SrIrAl4 (Cmcm, #63), 193Ir Mössbauer resonance by r2SCAN meta-GGA → isomer shift against Ir metal (Ir) 1.27 mm/s
TaIrCuGa (F-43m), 193Ir Mössbauer spectrum by r2SCAN meta-GGA → isomer shift against Ir metal (Ir) 1.06 mm/s, quadrupole splitting (Ir) 0.00 mm/s
Mg8IrAg2 (C2/m, #12), 193Ir Mössbauer resonance by r2SCAN meta-GGA → isomer shift against Ir metal (Ir) 0.54 mm/s
Sr2Ir2Sn (C2/c, #15), 193Ir Mössbauer resonance by r2SCAN meta-GGA → isomer shift against Ir metal (Ir) 1.38 mm/s